With DFT-LDA, we obtain for ZrSiSe4 (space group I41/a) (remark: doubtful: it includes the strain energy of another functional's geometry) a formation energy of -0.7 eV per atom.
Calculations on W$_2$RuNi (space group P4/mmm) with SCAN yield a formation energy of 0.0 eV per atom.
With rSCAN, we obtain for HfTiSi$_2$O$_8$ (space group P3) (remark: doubtful: it includes the strain energy of another functional's geometry) a formation energy of -3.2 eV per atom.
With HSE06+D3(BJ), we obtain for Sb4Te2S (space group R-3m) a formation energy of -0.1 eV per atom.
With SOGGA, we obtain for Pt₄CoRhCu₈ (space group P2/m) (remark: doubtful: it includes the strain energy of another functional's geometry) a formation energy of 0.0 eV per atom.
With r2SCAN+D3(BJ), we obtain for Cu2Te (space group P21/c) a formation energy of 0.0 eV per atom. Measurements on Cu2Te (phase not stated) find a formation enthalpy of -10 kcal/mol, or -0.145 eV/atom (298 K).
Calculations on Mn2Fe3Pt3 (space group R-3m) with vdW-DF2 (remark: not the ground state; doubtful: it includes the strain energy of another functional's geometry) yield a formation energy of 0.1 eV per atom.
Calculations on TiTaNiSi$_5$ (space group P4/mmm) with vdW-DF (remark: doubtful: it includes the strain energy of another functional's geometry) yield a formation energy of 0.1 eV per atom.
Calculations on Cs$_2$Ca$_2$PAs (space group P4mm) with MACE-MPA-0 (machine-learned potential) yield a formation energy of -0.8 eV per atom.
Calculations on PbHg4S5 (space group I-4m2) with PET-OMat-S (machine-learned potential) yield a formation energy of -0.2 eV per atom.
With PET-OMat-S (machine-learned potential), we obtain for Ru$_4$Pt$_3$ (space group I4/mmm) a formation energy of 0.0 eV per atom.
Calculations on Sn$_2$Cd$_3$Se$_2$Te$_3$ (space group R-3m) with r2SCAN meta-GGA yield a formation energy of -0.4 eV per atom.